First-principles data

r²SCAN+rVV10 on rev-vdW-DF2 geometries predicts that an ordered monolayer of the phosphonic acid C11H23O3P (R-PO(OH)2 → RPO3H* + ½ H2, R = undec-10-enyl) on (100) face of bare copper (5.26 molecules per square nanometre, with 2 in the computational cell) (remark: not checked against measurements) has a substrate work function before coating of 4.66 eV.